Simulation summary

At the DFT-PBEsol level, In2MnZr6 (P-62m, no. 189) shows a density of states within about 0.4 eV of the Fermi level of 1.066 states/eV per atom. At the DFT-HSE06 level, the V_Si[0] defect (site 1 of 2) in ScSi2TaO8 (I-4, no. 82) (48-atom supercell) shows a mean outward shift of the defect site's first shell of neighbours of 0.183 Å and a largest shift of a host atom of 0.186 Å. According to DFT-PBEsol, Sn2In2Ag (100) (I4mm, no. 107) (13.0-Å-thick slab) (remark: doubtful: the cell, or its vacuum, may be too small for this result) has a surface energy of 0.5 J/m². At the rMS-RPBEl level, the (010) surface of In3SbS6 (P21/m) (3.8 Å film) shows an ionization potential of 6.1 eV.